According to RPBE//rev-vdW-DF2, the reaction CH2CH* → CH2C* + H* on Rh(100) (remark: not checked against measurements) has a ΔrE for separately adsorbed species of -0.36 eV.

At the RPBE//rev-vdW-DF2 level, HCOOH* dissociation to CHOH* and O* on Ir(211) with 1.6 preadsorbed methylcyclopentadienyl groups per nm² (slab area 1.82 × 10⁻¹⁴ cm² per cell) (remark: not checked against measurements) shows a ΔrE for separately adsorbed species of -0.61 eV.